Calculated properties

With PBE0-D3(BJ) on r2SCAN+rVV10 geometries, we obtain for the reaction Si-H + NH3 → Si-NH2 + H2 of one molecule with one Si-H bond in hydrogenated amorphous silicon (a-Si:H) containing 10% hydrogen (H12Si108 supercell) (one 1.51 Å Si–H bond chosen for a low-energy product, attacked Si bonded to 1 H and 3 Si, leaving H bonded to 1 Si) (remark: not checked against measurements; a learned potential made the glass; some cells of the glass have a lower form) an energy of the molecule beside the bond before it reacts (relative to the free gas and the empty glass) of -0.07 eV.
With PBE0-D3(BJ) on r2SCAN+rVV10 geometries, we obtain for the reaction S-S + HBr → S-Br + H-S of one molecule with one S-S bond in non-crystalline GeS2 (at one 2.06 Å bond picked for a low transition state, with the attacked S bonded to 1 S and 1 Ge, and the leaving S to 2 S at an angle of 107° to the bond) (remark: not checked against measurements; a learned potential made the glass) an energy of the molecule beside the bond before it reacts (relative to the free gas and the empty glass) of -0.38 eV.
Calculations on the reaction Si-O + NH3 → Si-NH2 + H-O of one molecule with one Si-O bond in non-crystalline CaMgSi2O6 (one scissile bond of 1.65 Å chosen for a low-energy product, 4 O around the attacked Si, 1 Si and 2 Mg around the leaving O at 113° and 125° to the scissile bond) with r2SCAN+rVV10 (remark: not checked against measurements; a learned potential made the glass; other bonds change too; the search is unsure in glasses with a metal) yield an energy of the molecule beside the bond before it reacts (relative to the free gas and the empty glass) of -0.17 eV.
Calculations on the reaction Si-N + HCl → Si-Cl + H-N of one molecule with one Si-N bond in non-crystalline Hf2Si2O5N2 (one 1.75 Å Si-N bond singled out for a low TS, attacked Si center bearing 2 O and 2 N, outgoing N attached to 3 Si with its other bonds 110° and 120° from the one that breaks) with r2SCAN+rVV10 (remark: not checked against measurements; a learned potential made the glass; other bonds change too; the search is unsure in glasses with a metal) yield an energy of the molecule beside the bond before it reacts (relative to the free gas and the empty glass) of 0.82 eV.
With r2SCAN on r2SCAN+rVV10 geometries, we obtain for the reaction P=O + H2 → P(H)-OH of one molecule with one P=O bond in P-doped silica glass (PSG, atomic P/Si = 1/8, Si32P4O74 supercell) (at one 1.45 Å P=O bond picked for a low product, with the attacked P bonded to 4 O, and the double-bonded O to 1 P) (remark: not checked against measurements; the glass is a bond-switching model) an energy of the molecule beside the bond before it reacts (relative to the free gas and the empty glass) of -0.01 eV.
With r2SCAN on r2SCAN+rVV10 geometries, we obtain for the reaction Al-O + CH3OH → Al-OCH3 + H-O of one molecule with one Al-O bond in non-crystalline LaAlO3 (for cleavage of one typical 1.81 Å bond between the Al under attack (bound to 4 O) and the departing O (bound to 2 Al and 2 La, at 94°, 97° and 158° to that bond)) (remark: not checked against measurements; a learned potential made the glass; other bonds change too; the search is unsure in glasses with a metal) an energy of the molecule beside the bond before it reacts (relative to the free gas and the empty glass) of 2.36 eV.